* N₂ScTi (space group #141): r²SCAN, for the best-conducting or the mean polarisation energy of the lowest plasmon for the best-conducting or the mean polarisation 1.93 eV
* B₂NaP₂ (space group #25): r²SCAN, for the best-conducting or the mean polarisation energy of the lowest plasmon for the best-conducting or the mean polarisation 2.21 eV
* CaPPd (space group #194): r²SCAN, for the best-conducting or the mean polarisation energy of the lowest plasmon for the best-conducting or the mean polarisation 3.63 eV
* Au₄Ba₅Te₃ (space group #164): r²SCAN+rVV10, for the best-conducting or the mean polarisation energy of the lowest plasmon for the best-conducting or the mean polarisation 0.96 eV
* P₂TeZr₃ (space group #194): r²SCAN, for the best-conducting or the mean polarisation (remark: above a zero of ε1 at 2.68 eV that is too damped to count) energy of the lowest plasmon for the best-conducting or the mean polarisation 18.77 eV
* Ba3Pt2Sb2 (space group R-3m): r²SCAN+rVV10, for the best-conducting or the mean polarisation (remark: above a zero of ε1 at 0.60 eV that is too damped to count) energy of the lowest plasmon for the best-conducting or the mean polarisation 10.08 eV
* Ge₂K₂Mo (space group #148), wavelength: 555, thickness: 200: r²SCAN, for the best-conducting or the mean polarisation (remark: above a zero of ε1 at 0.61 eV that is too damped to count) energy of the lowest plasmon for the best-conducting or the mean polarisation 11.77 eV
* Cd₄Sr (space group #139): r²SCAN, for the best-conducting or the mean polarisation energy of the lowest plasmon for the best-conducting or the mean polarisation 8.24 eV
* Cd₂Ge₂Sr (space group #139): r²SCAN, for the best-conducting or the mean polarisation energy of the lowest plasmon for the best-conducting or the mean polarisation 10.92 eV
* Cu₃NiSi₄Y₄ (space group #6): r²SCAN, for the best-conducting or the mean polarisation (remark: above a zero of ε1 at 0.62 eV that is too damped to count) energy of the lowest plasmon for the best-conducting or the mean polarisation 15.42 eV
* RhO2 (space group P42/mnm): r²SCAN, for the best-conducting or the mean polarisation (remark: above a zero of ε1 at 0.95 eV that is too damped to count) energy of the lowest plasmon for the best-conducting or the mean polarisation 10.09 eV
* LiSb₂ (space group #127): r²SCAN, for the best-conducting or the mean polarisation energy of the lowest plasmon for the best-conducting or the mean polarisation 4.54 eV
* AlMgPd₂ (space group #225), wavelength: 633, thickness: 10: PBEsol, for the best-conducting or the mean polarisation energy of the lowest plasmon for the best-conducting or the mean polarisation 15.87 eV
* Nb₃Zr₂ (space group #139), wavelength: 633, thickness: 10: PBE, for the best-conducting or the mean polarisation energy of the lowest plasmon for the best-conducting or the mean polarisation 11.97 eV
* cubic perovskite BaNbO₃ (space group #221): r²SCAN+rVV10, for the best-conducting or the mean polarisation energy of the lowest plasmon for the best-conducting or the mean polarisation 2.13 eV
* GaSc (space group #221): r²SCAN, for the best-conducting or the mean polarisation (remark: above a zero of ε1 at 0.60 eV that is too damped to count) energy of the lowest plasmon for the best-conducting or the mean polarisation 14.38 eV
* GaLiMg (space group #62), wavelength: 350, thickness: 10: PBEsol, for the best-conducting or the mean polarisation energy of the lowest plasmon for the best-conducting or the mean polarisation 12.15 eV
* CaPdIn (space group P-62m): r²SCAN, for the best-conducting or the mean polarisation energy of the lowest plasmon for the best-conducting or the mean polarisation 10.96 eV
* HfN₂Sc (space group #166), wavelength: 633, thickness: 10: PBEsol, for the best-conducting or the mean polarisation energy of the lowest plasmon for the best-conducting or the mean polarisation 2.33 eV
* Au₄KRb (space group #63): r²SCAN+rVV10, for the best-conducting or the mean polarisation energy of the lowest plasmon for the best-conducting or the mean polarisation 6.45 eV
* RbBiO3 (space group Pm-3m): r²SCAN, for the best-conducting or the mean polarisation energy of the lowest plasmon for the best-conducting or the mean polarisation 23.51 eV
* AsGaK (space group #187): r²SCAN, for the best-conducting or the mean polarisation energy of the lowest plasmon for the best-conducting or the mean polarisation 1.66 eV
* As₂Ru₂Y (space group #139), wavelength: 633, thickness: 10: PBEsol, for the best-conducting or the mean polarisation (remark: above a zero of ε1 at 2.06 eV that is too damped to count) energy of the lowest plasmon for the best-conducting or the mean polarisation 19.29 eV
* In₂LiMg (space group #139): r²SCAN, for the best-conducting or the mean polarisation energy of the lowest plasmon for the best-conducting or the mean polarisation 11.52 eV
* O₂PTi₃ (space group #164): r²SCAN, for the best-conducting or the mean polarisation (remark: above a zero of ε1 at 3.86 eV that is too damped to count) energy of the lowest plasmon for the best-conducting or the mean polarisation 16.00 eV
* Th4SbTe3 (space group Im-3m): r²SCAN, for the best-conducting or the mean polarisation (remark: above a zero of ε1 at 0.96 eV that is too damped to count) energy of the lowest plasmon for the best-conducting or the mean polarisation 15.58 eV
* BrCaSb (space group #129): r²SCAN+rVV10, for the best-conducting or the mean polarisation (remark: above a zero of ε1 at 2.76 eV that is too damped to count) energy of the lowest plasmon for the best-conducting or the mean polarisation 11.54 eV
* BaNi2P4 (space group I4/mmm), wavelength: 633, thickness: 10: PBEsol, for the best-conducting or the mean polarisation energy of the lowest plasmon for the best-conducting or the mean polarisation 13.86 eV
* YNbCo4B4 (space group P4/mmm): r²SCAN, for the best-conducting or the mean polarisation energy of the lowest plasmon for the best-conducting or the mean polarisation 19.99 eV
* Heusler AlPd₂Ti: r²SCAN, for the best-conducting or the mean polarisation (remark: above a zero of ε1 at 1.81 eV that is too damped to count) energy of the lowest plasmon for the best-conducting or the mean polarisation 13.04 eV
* In₂LiNi (space group #225): r²SCAN, for the best-conducting or the mean polarisation energy of the lowest plasmon for the best-conducting or the mean polarisation 11.99 eV
* PdTl (space group #191), wavelength: 633, thickness: 10: PBEsol, for the best-conducting or the mean polarisation energy of the lowest plasmon for the best-conducting or the mean polarisation 10.36 eV